Formula & System & Method & Remark & Stable charge state at the VBM of GaN [e] & Lowest-energy charge state with the Fermi level at the GaN CBM [e] \\
\hline
V_N–F pair near the Si$_3$N$_4$/GaN heterointerface on the polar faces & Ga-face GaN(0001)/Si$_3$N$_4$, interface no. 1, 1.4 Å on the GaN side & HISS & one site in one model; shallow levels aren't counted & 2 & 0.00 \\
near-interfacial oxygen vacancy in the Al$_2$O$_3$/GaN(0001) system & 4.8 Å into amorphous Al$_2$O$_3$ from interface 1 (Ga face, (0001), of GaN) & DFT-HSE06 & one site in one model; shallow levels aren't counted; a lower state of another sort isn't counted; a lower structure may be missing & 2 & 0.00 \\